Calculated properties

[DFT-r2SCAN] orthorhombic InKSn2 (space group P212121): D_calc = 5.07 g/cm^3, energy relative to competing phases = -1 meV/atom, cohesive energy = 2.72 eV atom⁻¹
[DFT-r2SCAN] cubic Be6Ir7U4 (space group Im-3m): max. atomic moment = 1.43 μ_B, μ0M = 0.00 T, unsigned degree of spin polarisation at EF = 0.0 %, energy of the lowest non-ferromagnetic order relative to the ferromagnetic state = -6 meV per magnetic atom
[r2SCAN+rVV10] cubic Cl6NiPdRb2 (space group Fm-3m): max. atomic moment = 1.37 μ_B, μ0M = 0.00 T
[r2SCAN+rVV10] cubic Cl6Cs2NiV (space group Fm-3m): net spin moment = 0.5 μ_B/atom
[r2SCAN+rVV10] CuGaSi2P4 (space group I-4): net spin moment = 0.0 μ_B/atom
[DFT-HSE06] Ba2LaSbO6 (space group Fm-3m): volume per atom = 16 Å³/atom
[DFT-r2SCAN] cubic AlO6OsSr2 (space group Fm-3m): volume per atom = 12 Å³/atom
[DFT-PBE] hexagonal CaCuSr (space group P63mc): volume per atom = 35 Å³/atom
[DFT-r2SCAN] cubic As4Si3 (space group P-43m): energy relative to competing phases = 68 meV/atom
[DFT-r2SCAN] hexagonal Na5S3Zr2 (space group P-6m2): calculated bandgap energy = 0.0 eV
[r2SCAN+U] cubic FeIK2O6 (space group Fm-3m): net spin moment = 0.0 μ_B/atom
[r2SCANh] orthorhombic AgBi3Br2O4 (space group Amm2): volume per atom = 19 Å³/atom
[DD-r2SCANH with spin-orbit coupling] NaGaBr2Cl2 (space group Cmcm): bandgap difference (lowest direct − fundamental, DD-r2SCANH) = 0.00 eV
[r2SCAN+rVV10] hexagonal CdCsSb (space group P-6m2): D_calc = 5.12 g/cm^3, energy relative to competing phases = 20 meV/atom, cohesive energy = 2.15 eV atom⁻¹
[DFT-r2SCAN] rhombohedral CoMnS2 (space group R3m): E_form = -0.8 eV atom⁻¹
[r2SCAN+U] CoRh2O4 (space group Fd-3m): volume per atom = 11 Å³/atom
[DFT-r2SCAN] fergusonite lutetium orthoniobate (space group C2/c): −ΔE_rxn with Si(s) = 1.11 eV per Si atom, first-stage gravimetric Si uptake capacity = 15.7 %
[DFT-r2SCAN] orthorhombic BiK3Pd (space group Cmcm): net spin moment = 0.0 μ_B/atom
[DFT-r2SCAN] Li4CrN3 (space group Cmce): net spin moment = 0.0 μ_B/atom
[DFT-r2SCAN] hexagonal B4C2HfTi3 (space group P63/mmc), spin-paired calculation: shear elastic modulus = 227 GPa, E-modulus = 523 GPa
[r2SCAN+rVV10] monoclinic PdSSe (space group Cm): D_calc = 6.21 g/cm^3, energy relative to competing phases = 50 meV/atom, cohesive energy = 3.69 eV atom⁻¹, density of states at the Fermi level = 0.08 per eV per atom
[r2SCAN+rVV10] monoclinic F3FeRb (space group C2/m): volume per atom = 15 Å³/atom
[DFT-PBE] cubic BeCu (space group Pm-3m): E_form = -0.1 eV atom⁻¹
[r2SCAN+U] cubic F6NiTc (space group Pn-3): net spin moment = 0.1 μ_B/atom